Calculated properties

Crystal  Space group  Method  Result
Ba2SrBN3  P4/mmm  r2SCAN meta-GGA  field gradient Vzz (Ba) 9.46 ×10²¹ V/m²; field gradient's asymmetry (Ba) 0.00; quadrupole coupling size (Ba) 54.0 MHz; highest NQR line (Ba) 27.0 MHz; field gradient Vzz (Sr) 9.81 ×10²¹ V/m²; field gradient's asymmetry (Sr) 0.00
KEuPd4  F-43m  r2SCAN meta-GGA  electrons per atom (filled shells, K 3p) 5.9; band centre from the Fermi level (filled shells, K 3p) -14.31 eV; electrons per atom (filled shells, Eu 5d) 1.6; band centre from the Fermi level (filled shells, Eu 5d) -2.38 eV; electrons per atom (filled shells, Eu 4f) 6.9; band centre from the Fermi level (filled shells, Eu 4f) -0.16 eV